Computed values

formula; space group; system; theory; mass density [g cm⁻³]; E_coh [eV/atom]; N(EF) [per eV per atom]
NiBeP; Pnma; no spin; r²SCAN; 4.92; 4.24; 0.41